Simulation summary

| compound | theory | remark | result |
|---|---|---|---|
| cubic SrS(100)/cubic PbS(100) stack, coincidence cell 2 | r2SCAN+rVV10 with HSE06 band edges | - | ΔE_v (SrS relative to PbS) -1.21 eV; ΔE_c (SrS relative to PbS) 1.76 eV |
| orthorhombic AlInN2(010) [wurtzite (10-10)]/cubic MgSe(100) stack | r2SCAN+rVV10 with HSE06 band edges | - | ΔE_v (AlInN2 relative to MgSe) -0.677 eV; ΔE_c (AlInN2 relative to MgSe) -0.699 eV |
| NaCl-type NaI(110)/cubic AlP(110) stack | r2SCAN+rVV10 with HSE06 band edges | - | ΔE_v (NaI relative to AlP) -0.718 eV; ΔE_c (NaI relative to AlP) 1.49 eV |
| cubic Mo3Ga(110)/cubic HfO2(110), coincidence cell 2 | r2SCAN+rVV10 | this method failed a lab check: work of separation | work of separation per unit area 2.44 J m-2 |
| Fdd2 PtF4(100) on P-3m1 HfS2(0001) | r2SCAN+rVV10 with HSE06 band edges | - | ΔE_v (PtF4 relative to HfS2) -2.02 eV; ΔE_c (PtF4 relative to HfS2) -0.561 eV |
| tetragonal Mo3B2(201)/cubic PbS(110) contact | r2SCAN+rVV10 with HSE06 band edges | this method failed a lab check: a barrier's change between two metals on one substrate | φ_Bp 0.509 eV |
| Pnma NiGe(001) on R-3c LaAlO3(01-12) | r2SCAN+rVV10 | - | d_min (film–substrate) 1.84 Å |
| orthorhombic Ca2Ge(100)/hexagonal BN(0001) stack | r2SCAN+rVV10 with HSE06 band edges | - | ΔE_v (Ca2Ge relative to BN) 4.99 eV; ΔE_c (Ca2Ge relative to BN) 0.169 eV |